Relaxed structures from a DFT study of these cases:
- a 2-atom Sn cluster on β-Si3N4(10-10) with 4.5 NH2 and 4.5 NH per nm²
- a single Sn adatom on β-Si3N4(10-10) with 4.5 NH2 and 4.5 NH per nm²
- a 3-atom Sn cluster on β-Si3N4(10-10) with 4.5 NH2 and 4.5 NH per nm²
- a 4-atom Sn cluster on β-Si3N4(10-10) with 4.5 NH2 and 4.5 NH per nm²
- a 5-atom Sn cluster on β-Si3N4(10-10) with 4.5 NH2 and 4.5 NH per nm²
- a 6-atom Sn cluster on β-Si3N4(10-10) with 4.5 NH2 and 4.5 NH per nm²

They can include metastable forms and reference structures, such as a clean host or a free molecule. Learned potentials proposed many of the starting structures, and made any amorphous part.

A slab (H30N54Si36Sn2, net moment 2 μB), relaxed in PBEsol with the first 48 atoms held:
122
Lattice="11.5584 0 0 -1.5723 11.451 0 0 0 27.6" pbc="T T F"
H 10.956 0.417 2
H 8.768 2.326 2
H 6.58 4.234 2
H 4.391 6.142 2
H 2.203 8.051 2
H 0.014 9.96 2
H 4.838 0.961 3.159
H 2.649 2.87 3.159
H 0.461 4.778 3.159
H 9.831 6.686 3.159
H 7.642 8.595 3.159
H 5.454 10.504 3.159
Si 10.872 0.317 3.477
Si 8.683 2.225 3.477
Si 6.495 4.134 3.477
Si 4.306 6.042 3.477
Si 2.118 7.951 3.477
Si -0.071 9.859 3.477
N 5.232 0.477 3.956
N 9.247 0.663 3.975
N 3.044 2.386 3.956
N 7.058 2.571 3.975
N 0.855 4.294 3.956
N 4.87 4.48 3.975
N 10.225 6.203 3.956
N 2.681 6.388 3.975
N 8.037 8.111 3.956
N 0.493 8.297 3.975
N 5.848 10.02 3.956
N 9.863 10.205 3.975
N 0.355 1.511 4.179
N 9.725 3.42 4.179
N 7.536 5.328 4.179
N 5.348 7.237 4.179
N 3.159 9.145 4.179
N 0.971 11.054 4.179
Si 1.998 1.186 4.629
Si -0.19 3.095 4.629
Si 9.18 5.004 4.629
Si 6.991 6.912 4.629
Si 4.803 8.82 4.629
Si 2.614 10.729 4.629
Si 6.138 1.516 4.997
Si 3.95 3.425 4.997
Si 1.761 5.333 4.997
Si -0.427 7.242 4.997
Si 8.943 9.15 4.997
Si 6.754 11.059 4.997
N 7.256 0.604 5.945
N 5.066 2.508 5.948
N 2.879 4.416 5.955
N 0.688 6.328 5.953
N 10.06 8.238 5.953
N 7.871 10.146 5.951
N 2.125 1.275 6.363
N -0.067 3.175 6.364
N 9.316 5.091 6.365
N 7.123 6.998 6.368
N 4.936 8.909 6.366
N 2.749 10.822 6.363
Si 3.256 0.369 7.321
Si 1.07 2.273 7.329
Si 10.444 4.18 7.326
Si 8.261 6.093 7.323
Si 6.07 8.008 7.323
Si 3.874 9.915 7.323
Si 7.387 0.731 7.672
Si 5.205 2.647 7.673
Si 3.017 4.552 7.69
Si 0.825 6.468 7.682
Si 10.198 8.384 7.684
Si 8.013 10.287 7.679
N 6.845 2.312 8.144
N 4.676 4.235 8.139
N 2.471 6.143 8.144
N 9.024 0.412 8.152
N 0.277 8.051 8.162
N 9.649 9.967 8.156
N 4.181 1.43 8.301
N 1.973 3.349 8.308
N -0.222 5.263 8.328
N 9.149 7.175 8.329
N 6.969 9.077 8.336
N 4.797 10.963 8.336
N 0.176 1.253 8.424
N 9.553 3.156 8.428
N 7.373 5.058 8.412
N 5.177 6.982 8.42
N 2.982 8.88 8.402
N 0.799 10.793 8.407
Si 10.095 1.565 8.879
Si 7.905 3.471 8.861
Si 5.726 5.404 8.853
Si 3.533 7.303 8.854
Si 1.348 9.214 8.879
Si -0.834 11.12 8.895
H 7.378 8.591 9.139
H 5.273 10.425 9.067
H 4.387 1.089 9.239
H 0.105 4.848 9.203
H 9.514 6.723 9.17
H 2.094 3.146 9.307
N 10.006 1.237 10.577
N 7.637 3.276 10.569
N 5.583 5.258 10.605
N 3.392 7.087 10.599
N 1.296 8.944 10.595
N -0.881 10.827 10.6
H 7.263 2.381 10.88
H 6.197 4.463 10.893
H 2.474 7.51 10.876
H 9.085 1.057 10.972
H 0.351 9.126 10.962
H 9.761 11.094 10.981
H 5.928 6.075 11.141
H 1.944 9.533 11.127
H -0.165 11.334 11.126
H 10.543 1.832 11.209
H 8.332 3.619 11.234
H 4.106 7.577 11.166
Sn 3.49 4.974 11.7
Sn 4.67 6.388 13.899

A slab (H30N54Si36Sn2, net moment 2 μB), relaxed in rev-vdW-DF2 with the first 48 atoms held:
122
Lattice="11.5584 0 0 -1.5723 11.451 0 0 0 27.6" pbc="T T F"
H 10.956 0.417 2
H 8.768 2.326 2
H 6.58 4.234 2
H 4.391 6.142 2
H 2.203 8.051 2
H 0.014 9.96 2
H 4.838 0.961 3.159
H 2.649 2.87 3.159
H 0.461 4.778 3.159
H 9.831 6.686 3.159
H 7.642 8.595 3.159
H 5.454 10.504 3.159
Si 10.872 0.317 3.477
Si 8.683 2.225 3.477
Si 6.495 4.134 3.477
Si 4.306 6.042 3.477
Si 2.118 7.951 3.477
Si -0.071 9.859 3.477
N 5.232 0.477 3.956
N 9.247 0.663 3.975
N 3.044 2.386 3.956
N 7.058 2.571 3.975
N 0.855 4.294 3.956
N 4.87 4.48 3.975
N 10.225 6.203 3.956
N 2.681 6.388 3.975
N 8.037 8.111 3.956
N 0.493 8.297 3.975
N 5.848 10.02 3.956
N 9.863 10.205 3.975
N 0.355 1.511 4.179
N 9.725 3.42 4.179
N 7.536 5.328 4.179
N 5.348 7.237 4.179
N 3.159 9.145 4.179
N 0.971 11.054 4.179
Si 1.998 1.186 4.629
Si -0.19 3.095 4.629
Si 9.18 5.004 4.629
Si 6.991 6.912 4.629
Si 4.803 8.82 4.629
Si 2.614 10.729 4.629
Si 6.138 1.516 4.997
Si 3.95 3.425 4.997
Si 1.761 5.333 4.997
Si -0.427 7.242 4.997
Si 8.943 9.15 4.997
Si 6.754 11.059 4.997
N 7.253 0.599 5.95
N 5.065 2.505 5.952
N 2.881 4.417 5.958
N 0.688 6.327 5.957
N 10.058 8.236 5.958
N 7.868 10.144 5.956
N 2.11 1.272 6.366
N -0.075 3.178 6.367
N 9.308 5.094 6.368
N 7.115 6.999 6.371
N 4.927 8.91 6.369
N 2.742 10.827 6.368
Si 3.254 0.379 7.33
Si 1.067 2.283 7.337
Si 10.444 4.192 7.334
Si 8.261 6.104 7.331
Si 6.07 8.019 7.33
Si 3.874 9.924 7.331
Si 7.399 0.749 7.676
Si 5.211 2.664 7.678
Si 3.023 4.567 7.693
Si 0.834 6.485 7.687
Si 10.207 8.4 7.689
Si 8.021 10.303 7.686
N 6.858 2.335 8.135
N 2.483 6.162 8.148
N 9.039 0.436 8.155
N 4.685 4.255 8.151
N 0.291 8.074 8.162
N 9.663 9.988 8.156
N 4.17 1.46 8.299
N 1.974 3.367 8.308
N -0.215 5.28 8.323
N 9.155 7.192 8.322
N 6.973 9.095 8.326
N 4.791 10.992 8.322
N 7.382 5.08 8.443
N 5.186 7.003 8.448
N 2.994 8.904 8.439
N 0.808 10.818 8.446
N 0.185 1.275 8.457
N 9.561 3.181 8.457
Si 10.101 1.586 8.905
Si 7.909 3.487 8.879
Si 5.733 5.423 8.876
Si 3.54 7.319 8.875
Si 1.353 9.232 8.905
Si -0.832 11.137 8.92
H 9.39 6.834 9.247
H 7.245 8.706 9.229
H 5.084 10.581 9.208
H 4.158 1.295 9.303
H 2.022 3.207 9.318
H 0.003 4.944 9.261
N 10 1.258 10.606
N 7.625 3.257 10.583
N 5.588 5.281 10.636
N 3.399 7.082 10.623
N 1.282 8.938 10.619
N -0.9 10.822 10.623
H 7.216 2.373 10.879
H 6.193 4.492 10.935
H 2.481 7.481 10.907
H 9.076 1.123 11.006
H 0.335 9.078 10.988
H 9.738 11.049 11.011
H 10.564 1.83 11.236
H 5.934 6.106 11.152
H 4.103 7.591 11.183
H 1.914 9.518 11.178
H -0.196 11.316 11.177
H 8.298 3.591 11.271
Sn 3.483 4.947 11.772
Sn 4.685 6.408 13.967

A slab (H30N54Si36Sn3), relaxed in r2SCAN+rVV10 with the first 48 atoms held:
123
Lattice="11.5584 0 0 -1.5723 11.451 0 0 0 27.6" pbc="T T F"
H 10.956 0.417 2
H 8.768 2.326 2
H 6.58 4.234 2
H 4.391 6.142 2
H 2.203 8.051 2
H 0.014 9.96 2
H 4.838 0.961 3.159
H 2.649 2.87 3.159
H 0.461 4.778 3.159
H 9.831 6.686 3.159
H 7.642 8.595 3.159
H 5.454 10.504 3.159
Si 10.872 0.317 3.477
Si 8.683 2.225 3.477
Si 6.495 4.134 3.477
Si 4.306 6.042 3.477
Si 2.118 7.951 3.477
Si -0.071 9.859 3.477
N 5.232 0.477 3.956
N 9.247 0.663 3.975
N 3.044 2.386 3.956
N 7.058 2.571 3.975
N 0.855 4.294 3.956
N 4.87 4.48 3.975
N 10.225 6.203 3.956
N 2.681 6.388 3.975
N 8.037 8.111 3.956
N 0.493 8.297 3.975
N 5.848 10.02 3.956
N 9.863 10.205 3.975
N 0.355 1.511 4.179
N 9.725 3.42 4.179
N 7.536 5.328 4.179
N 5.348 7.237 4.179
N 3.159 9.145 4.179
N 0.971 11.054 4.179
Si 1.998 1.186 4.629
Si -0.19 3.095 4.629
Si 9.18 5.004 4.629
Si 6.991 6.912 4.629
Si 4.803 8.82 4.629
Si 2.614 10.729 4.629
Si 6.138 1.516 4.997
Si 3.95 3.425 4.997
Si 1.761 5.333 4.997
Si -0.427 7.242 4.997
Si 8.943 9.15 4.997
Si 6.754 11.059 4.997
N 7.25 0.593 5.938
N 2.883 4.419 5.946
N 0.688 6.329 5.946
N 7.871 10.136 5.94
N 5.065 2.513 5.951
N 10.07 8.235 5.957
N 2.112 1.287 6.358
N -0.073 3.197 6.361
N 9.295 5.101 6.358
N 7.095 6.998 6.357
N 4.905 8.902 6.352
N 2.723 10.818 6.355
Si 3.25 0.387 7.303
Si 1.053 2.286 7.318
Si 10.418 4.186 7.317
Si 8.238 6.099 7.311
Si 6.052 8.015 7.304
Si 3.871 9.924 7.3
Si 7.384 0.731 7.661
Si 5.205 2.649 7.679
Si 3.023 4.552 7.668
Si 0.818 6.466 7.665
Si 10.187 8.382 7.687
Si 8.002 10.283 7.664
N 9.027 0.415 8.112
N 6.846 2.314 8.125
N 2.467 6.144 8.097
N 9.644 9.966 8.141
N 4.664 4.236 8.179
N 0.28 8.045 8.198
N 4.155 1.448 8.297
N 1.981 3.352 8.292
N -0.213 5.259 8.276
N 9.154 7.167 8.287
N 6.971 9.072 8.268
N 4.77 10.984 8.274
N 0.156 1.269 8.405
N 9.531 3.172 8.417
N 7.35 5.074 8.394
N 5.151 6.999 8.4
N 2.968 8.889 8.38
N 0.773 10.807 8.37
Si 3.513 7.317 8.796
Si 1.346 9.248 8.816
Si 10.064 1.575 8.857
Si 7.877 3.49 8.856
Si 5.72 5.428 8.869
Si -0.863 11.136 8.855
H 4.362 1.109 9.231
H 2.211 2.993 9.208
H -0.286 5.139 9.274
H 8.919 7.191 9.269
H 6.813 9.029 9.273
H 4.82 10.771 9.273
N 9.892 1.234 10.532
N 7.564 3.311 10.541
N 3.282 6.99 10.547
N 5.559 5.44 10.6
H 2.454 6.402 10.624
N 1.364 9.265 10.607
N -0.923 10.851 10.561
H 4.07 6.353 10.819
H 1.638 10.232 10.813
H 9.025 0.821 10.85
H 7.369 2.375 10.87
H 0.399 9.233 10.946
H 9.695 11.002 10.914
H 5.856 4.563 11.017
H 6.12 6.182 11.019
H 1.259 0.003 11.106
H 10.277 1.845 11.238
H 8.152 3.789 11.209
Sn 5.96 9.374 11.833
Sn 4.105 11.217 12.145
Sn 2.836 8.454 12.257

A slab (H30N54Si36Sn3), relaxed in r2SCAN+rVV10 with the first 48 atoms held:
123
Lattice="11.5584 0 0 -1.5723 11.451 0 0 0 27.6" pbc="T T F"
H 10.956 0.417 2
H 8.768 2.326 2
H 6.58 4.234 2
H 4.391 6.142 2
H 2.203 8.051 2
H 0.014 9.96 2
H 4.838 0.961 3.159
H 2.649 2.87 3.159
H 0.461 4.778 3.159
H 9.831 6.686 3.159
H 7.642 8.595 3.159
H 5.454 10.504 3.159
Si 10.872 0.317 3.477
Si 8.683 2.225 3.477
Si 6.495 4.134 3.477
Si 4.306 6.042 3.477
Si 2.118 7.951 3.477
Si -0.071 9.859 3.477
N 5.232 0.477 3.956
N 9.247 0.663 3.975
N 3.044 2.386 3.956
N 7.058 2.571 3.975
N 0.855 4.294 3.956
N 4.87 4.48 3.975
N 10.225 6.203 3.956
N 2.681 6.388 3.975
N 8.037 8.111 3.956
N 0.493 8.297 3.975
N 5.848 10.02 3.956
N 9.863 10.205 3.975
N 0.355 1.511 4.179
N 9.725 3.42 4.179
N 7.536 5.328 4.179
N 5.348 7.237 4.179
N 3.159 9.145 4.179
N 0.971 11.054 4.179
Si 1.998 1.186 4.629
Si -0.19 3.095 4.629
Si 9.18 5.004 4.629
Si 6.991 6.912 4.629
Si 4.803 8.82 4.629
Si 2.614 10.729 4.629
Si 6.138 1.516 4.997
Si 3.95 3.425 4.997
Si 1.761 5.333 4.997
Si -0.427 7.242 4.997
Si 8.943 9.15 4.997
Si 6.754 11.059 4.997
N 7.25 0.599 5.947
N 5.066 2.509 5.949
N 10.053 8.232 5.947
N 7.866 10.14 5.946
N 2.88 4.422 5.951
N 0.69 6.325 5.951
N 2.116 1.267 6.356
N -0.074 3.174 6.353
N 9.308 5.091 6.356
N 7.115 7 6.357
N 4.926 8.906 6.356
N 2.727 10.81 6.353
Si 3.234 0.346 7.312
Si 1.045 2.253 7.307
Si 10.431 4.173 7.309
Si 8.243 6.087 7.305
Si 6.056 8.002 7.309
Si 3.854 9.897 7.306
Si 7.377 0.727 7.672
Si 5.19 2.627 7.672
Si 2.992 4.55 7.677
Si 0.814 6.464 7.679
Si 10.183 8.375 7.674
Si 8.001 10.28 7.671
N 9.015 0.408 8.134
N 0.26 8.042 8.138
N 9.637 9.958 8.149
N 6.825 2.304 8.171
N 4.639 4.21 8.152
N 2.454 6.128 8.18
N 4.139 1.43 8.296
N 1.943 3.344 8.272
N -0.231 5.253 8.299
N 9.14 7.161 8.296
N 6.961 9.07 8.29
N 4.759 10.975 8.276
N 0.162 1.236 8.4
N 9.541 3.141 8.386
N 7.34 5.036 8.36
N 5.161 6.963 8.387
N 2.965 8.868 8.378
N 0.782 10.77 8.39
Si 7.909 3.469 8.848
Si 5.715 5.39 8.809
Si 10.084 1.555 8.855
Si 3.526 7.304 8.866
Si 1.333 9.191 8.866
Si -0.845 11.108 8.88
H 4.4 1.042 9.195
H 2.074 3.075 9.238
H 0.035 4.875 9.197
H 9.402 6.787 9.197
H 7.167 8.74 9.221
H 4.802 10.768 9.267
N 9.989 1.24 10.548
N 7.806 3.376 10.565
N 5.617 5.174 10.582
N 3.545 7.113 10.59
N 1.27 8.883 10.559
N -0.871 10.847 10.581
H 9.066 1.137 10.946
H 6.5 4.803 10.946
H 0.347 9.057 10.944
H 7.214 2.683 11.012
H 5.323 6.027 11.046
H 2.606 7.178 10.972
H 4.069 7.862 11.037
H 9.81 11.112 11.011
H 8.649 3.506 11.102
H 1.938 9.418 11.107
H -0.104 11.262 11.097
H 10.569 1.784 11.172
Sn 3.884 3.766 11.332
Sn 5.235 0.416 11.888
Sn 5.282 2.565 13.407

A slab (H30N54Si36Sn3), relaxed in r2SCAN+rVV10 with the first 48 atoms held:
123
Lattice="11.5584 0 0 -1.5723 11.451 0 0 0 27.6" pbc="T T F"
H 10.956 0.417 2
H 8.768 2.326 2
H 6.58 4.234 2
H 4.391 6.142 2
H 2.203 8.051 2
H 0.014 9.96 2
H 4.838 0.961 3.159
H 2.649 2.87 3.159
H 0.461 4.778 3.159
H 9.831 6.686 3.159
H 7.642 8.595 3.159
H 5.454 10.504 3.159
Si 10.872 0.317 3.477
Si 8.683 2.225 3.477
Si 6.495 4.134 3.477
Si 4.306 6.042 3.477
Si 2.118 7.951 3.477
Si -0.071 9.859 3.477
N 5.232 0.477 3.956
N 9.247 0.663 3.975
N 3.044 2.386 3.956
N 7.058 2.571 3.975
N 0.855 4.294 3.956
N 4.87 4.48 3.975
N 10.225 6.203 3.956
N 2.681 6.388 3.975
N 8.037 8.111 3.956
N 0.493 8.297 3.975
N 5.848 10.02 3.956
N 9.863 10.205 3.975
N 0.355 1.511 4.179
N 9.725 3.42 4.179
N 7.536 5.328 4.179
N 5.348 7.237 4.179
N 3.159 9.145 4.179
N 0.971 11.054 4.179
Si 1.998 1.186 4.629
Si -0.19 3.095 4.629
Si 9.18 5.004 4.629
Si 6.991 6.912 4.629
Si 4.803 8.82 4.629
Si 2.614 10.729 4.629
Si 6.138 1.516 4.997
Si 3.95 3.425 4.997
Si 1.761 5.333 4.997
Si -0.427 7.242 4.997
Si 8.943 9.15 4.997
Si 6.754 11.059 4.997
N 5.063 2.508 5.947
N 2.874 4.418 5.946
N 0.686 6.327 5.945
N 10.06 8.236 5.945
N 7.256 0.601 5.953
N 7.872 10.145 5.95
N 2.124 1.269 6.359
N -0.061 3.178 6.358
N 9.305 5.091 6.351
N 7.107 6.994 6.352
N 4.918 8.898 6.354
N 2.736 10.81 6.359
Si 3.249 0.356 7.31
Si 1.066 2.271 7.308
Si 10.428 4.18 7.302
Si 8.229 6.075 7.301
Si 6.043 7.982 7.308
Si 3.866 9.896 7.31
Si 7.377 0.735 7.683
Si 5.189 2.645 7.674
Si 3.002 4.554 7.673
Si 0.814 6.458 7.67
Si 10.183 8.353 7.668
Si 7.983 10.269 7.677
N 6.823 2.313 8.15
N 4.634 4.222 8.146
N 2.447 6.133 8.143
N 9.63 9.936 8.146
N 9.017 0.399 8.178
N 0.263 8.037 8.153
N 4.141 1.435 8.305
N 1.962 3.341 8.308
N -0.22 5.244 8.291
N 9.148 7.143 8.267
N 6.94 9.066 8.277
N 4.757 10.979 8.301
N 0.17 1.225 8.379
N 9.531 3.141 8.356
N 7.341 5.047 8.371
N 5.155 6.956 8.385
N 2.974 8.867 8.386
N 0.775 10.766 8.379
Si 10.093 1.579 8.835
Si 1.343 9.191 8.846
Si -0.856 11.102 8.815
Si 7.902 3.475 8.851
Si 5.714 5.377 8.861
Si 3.526 7.283 8.856
H 2.322 2.898 9.143
H 4.457 1.025 9.174
H 0.064 4.851 9.177
H 9.292 6.863 9.227
H 5.007 10.615 9.211
H 7.012 8.843 9.266
N 3.474 6.984 10.55
N 10.104 1.431 10.569
N 7.865 3.211 10.555
N 5.672 5.086 10.559
N 1.25 9.068 10.561
N -0.992 10.898 10.591
H 9.161 1.571 10.93
H 6.954 3.441 10.942
H 4.746 5.234 10.942
H 0.042 0.222 10.984
H 10.67 2.155 11.004
H 2.576 7.006 11.008
H 0.587 8.44 10.996
H -0.079 10.786 11.026
H 8.556 3.74 11.075
H 6.312 5.667 11.093
H 4.181 7.422 11.129
H 2.088 9.175 11.11
Sn 9.378 8.942 11.318
Sn 6.746 8.937 12.361
Sn 8.1 11.142 13.14

A slab (H30N54Si36Sn3), relaxed in r2SCAN+rVV10 with the first 48 atoms held:
123
Lattice="11.5584 0 0 -1.5723 11.451 0 0 0 27.6" pbc="T T F"
H 10.956 0.417 2
H 8.768 2.326 2
H 6.58 4.234 2
H 4.391 6.142 2
H 2.203 8.051 2
H 0.014 9.96 2
H 4.838 0.961 3.159
H 2.649 2.87 3.159
H 0.461 4.778 3.159
H 9.831 6.686 3.159
H 7.642 8.595 3.159
H 5.454 10.504 3.159
Si 10.872 0.317 3.477
Si 8.683 2.225 3.477
Si 6.495 4.134 3.477
Si 4.306 6.042 3.477
Si 2.118 7.951 3.477
Si -0.071 9.859 3.477
N 5.232 0.477 3.956
N 9.247 0.663 3.975
N 3.044 2.386 3.956
N 7.058 2.571 3.975
N 0.855 4.294 3.956
N 4.87 4.48 3.975
N 10.225 6.203 3.956
N 2.681 6.388 3.975
N 8.037 8.111 3.956
N 0.493 8.297 3.975
N 5.848 10.02 3.956
N 9.863 10.205 3.975
N 0.355 1.511 4.179
N 9.725 3.42 4.179
N 7.536 5.328 4.179
N 5.348 7.237 4.179
N 3.159 9.145 4.179
N 0.971 11.054 4.179
Si 1.998 1.186 4.629
Si -0.19 3.095 4.629
Si 9.18 5.004 4.629
Si 6.991 6.912 4.629
Si 4.803 8.82 4.629
Si 2.614 10.729 4.629
Si 6.138 1.516 4.997
Si 3.95 3.425 4.997
Si 1.761 5.333 4.997
Si -0.427 7.242 4.997
Si 8.943 9.15 4.997
Si 6.754 11.059 4.997
N 2.875 4.417 5.949
N 0.685 6.325 5.945
N 10.053 8.224 5.943
N 7.873 10.146 5.945
N 7.262 0.606 5.954
N 5.066 2.51 5.952
N 7.104 6.998 6.35
N 4.904 8.898 6.349
N 2.124 1.273 6.359
N -0.066 3.183 6.361
N 9.308 5.1 6.359
N 2.726 10.812 6.356
Si 3.246 0.356 7.315
Si 1.065 2.271 7.308
Si 10.441 4.197 7.307
Si 8.236 6.098 7.302
Si 6.037 7.993 7.299
Si 3.852 9.894 7.31
Si 7.374 0.717 7.686
Si 5.185 2.64 7.681
Si 3.001 4.56 7.677
Si 0.822 6.472 7.671
Si 10.187 8.365 7.663
Si 7.992 10.264 7.67
N 2.453 6.139 8.146
N 0.265 8.051 8.135
N 9.635 9.941 8.127
N 9.026 0.398 8.18
N 6.83 2.306 8.163
N 4.638 4.221 8.159
N 4.144 1.434 8.305
N 1.961 3.343 8.308
N -0.207 5.251 8.297
N 9.152 7.158 8.274
N 6.953 9.061 8.257
N 4.76 10.967 8.279
N 0.165 1.228 8.375
N 9.535 3.154 8.381
N 7.338 5.06 8.367
N 5.149 6.967 8.374
N 2.96 8.874 8.391
N 0.777 10.786 8.4
Si 10.09 1.583 8.813
Si 7.895 3.487 8.802
Si 5.703 5.399 8.846
Si -0.864 11.095 8.832
Si 3.522 7.3 8.87
Si 1.333 9.201 8.862
H 4.398 1.069 9.217
H 2.31 2.908 9.152
H 0.104 4.849 9.17
H 9.095 7.038 9.275
H 6.861 8.976 9.267
H 4.878 10.713 9.26
N -1.102 10.9 10.538
N 10.08 1.543 10.606
N 7.825 3.374 10.573
N 5.677 5.159 10.564
N 3.483 7.018 10.569
N 1.263 8.911 10.558
H 6.89 3.732 10.838
H 10.675 0.737 10.863
H 10.622 2.352 10.91
H 4.737 5.296 10.93
H 9.908 10.114 10.867
H 8.463 4.074 10.951
H 2.565 7.212 10.955
H 0.354 8.886 10.993
H 6.263 5.83 11.056
H 4.148 7.591 11.084
H 1.91 9.432 11.14
H -0.362 11.127 11.187
Sn 6.74 9.795 11.819
Sn 4.528 11.243 12.059
Sn 8.319 1.681 12.184

A slab (H30N54Si36Sn3), relaxed in r2SCAN+rVV10 with the first 48 atoms held:
123
Lattice="11.5584 0 0 -1.5723 11.451 0 0 0 27.6" pbc="T T F"
H 10.956 0.417 2
H 8.768 2.326 2
H 6.58 4.234 2
H 4.391 6.142 2
H 2.203 8.051 2
H 0.014 9.96 2
H 4.838 0.961 3.159
H 2.649 2.87 3.159
H 0.461 4.778 3.159
H 9.831 6.686 3.159
H 7.642 8.595 3.159
H 5.454 10.504 3.159
Si 10.872 0.317 3.477
Si 8.683 2.225 3.477
Si 6.495 4.134 3.477
Si 4.306 6.042 3.477
Si 2.118 7.951 3.477
Si -0.071 9.859 3.477
N 5.232 0.477 3.956
N 9.247 0.663 3.975
N 3.044 2.386 3.956
N 7.058 2.571 3.975
N 0.855 4.294 3.956
N 4.87 4.48 3.975
N 10.225 6.203 3.956
N 2.681 6.388 3.975
N 8.037 8.111 3.956
N 0.493 8.297 3.975
N 5.848 10.02 3.956
N 9.863 10.205 3.975
N 0.355 1.511 4.179
N 9.725 3.42 4.179
N 7.536 5.328 4.179
N 5.348 7.237 4.179
N 3.159 9.145 4.179
N 0.971 11.054 4.179
Si 1.998 1.186 4.629
Si -0.19 3.095 4.629
Si 9.18 5.004 4.629
Si 6.991 6.912 4.629
Si 4.803 8.82 4.629
Si 2.614 10.729 4.629
Si 6.138 1.516 4.997
Si 3.95 3.425 4.997
Si 1.761 5.333 4.997
Si -0.427 7.242 4.997
Si 8.943 9.15 4.997
Si 6.754 11.059 4.997
N 7.251 0.6 5.95
N 5.061 2.507 5.945
N 2.87 4.409 5.941
N 0.689 6.325 5.949
N 10.069 8.241 5.952
N 7.872 10.144 5.952
N 2.122 1.28 6.358
N -0.07 3.192 6.356
N 9.283 5.082 6.35
N 7.097 6.99 6.352
N 4.928 8.908 6.354
N 2.739 10.82 6.36
Si 3.257 0.38 7.305
Si 1.055 2.279 7.306
Si 10.417 4.182 7.309
Si 8.226 6.078 7.307
Si 6.05 7.99 7.311
Si 3.873 9.906 7.303
Si 7.378 0.742 7.678
Si 5.196 2.652 7.67
Si 3.006 4.548 7.66
Si 0.809 6.449 7.676
Si 10.176 8.351 7.685
Si 7.988 10.272 7.682
N 6.828 2.321 8.146
N 4.639 4.231 8.131
N 2.453 6.123 8.13
N 9.015 0.404 8.158
N 0.271 8.034 8.181
N 9.633 9.939 8.167
N 4.162 1.435 8.304
N 1.977 3.336 8.277
N -0.229 5.249 8.278
N 9.135 7.151 8.266
N 6.941 9.072 8.293
N 4.759 10.981 8.309
N 0.16 1.242 8.378
N 9.526 3.151 8.38
N 7.335 5.057 8.388
N 5.154 6.966 8.393
N 2.971 8.859 8.359
N 0.778 10.789 8.376
Si 10.08 1.58 8.849
Si 3.516 7.28 8.825
Si 1.341 9.22 8.801
Si -0.86 11.116 8.81
Si 7.897 3.483 8.87
Si 5.707 5.382 8.856
H 4.52 0.998 9.143
H 2.081 3.082 9.248
H 5.095 10.553 9.162
H -0.411 5.247 9.276
H 9.103 7.02 9.278
H 7.102 8.771 9.252
N 5.618 5.07 10.548
N 3.292 7.106 10.537
N 10.046 1.329 10.566
N 7.857 3.203 10.57
N 1.362 9.204 10.588
N -0.929 10.994 10.587
H 9.689 11.338 10.849
H 9.105 1.462 10.929
H 2.768 6.313 10.877
H 1.954 8.395 10.851
H 1.918 10.013 10.868
H 1.269 0.254 10.966
H 6.939 3.406 10.953
H 4.698 5.021 10.958
H 10.63 1.993 11.069
H 8.524 3.769 11.087
H 6.226 5.622 11.145
H 4.051 7.337 11.163
Sn 10.361 6.537 11.89
Sn 8.097 7.912 11.884
Sn -0.334 9.298 12.19
